Calculated properties

According to RPBE//r2SCAN+rVV10, the etch step (*O)3SiF + HF(g) → (*O)2SiF2 + *OH (HF breaking the Si-O back bond) on amorphous SiO2 with an OH coverage of 4.1 nm⁻² (Si site, starting bonds (Å): F 1.58, O 1.60, O 1.61, O 1.63, cell 1.45 nm²) (remark: not checked against measurements; one patch of a glass that a learned potential made; one site of one small amorphous model; the reference surface relaxed to a lower form; the surface is metastable, as it has a lower form) has a pre-reaction adsorption energy, negative for a bound state of -0.17 eV.
At the rev-vdW-DF2//r2SCAN+rVV10 level, the etch step F2(g) → F (on a further Si) + F (on the site's neighbour Si), with the surface's Si-Si parted (the first reaction of F2 near the Si-Si chain bond of (*Si)(*SiF)2SiF) on Si(110), with one F on each top Si atom (1.25 nm² cell) (remark: not checked against measurements) shows a pre-reaction adsorption energy (negative = favorable) of -0.10 eV and a product energy relative to the separated reactants of -6.48 eV.